Simulation summary

We ran PW91 on ScInAl2O6 [R3] and found that its atomic volume is 10.3 A^3/atom.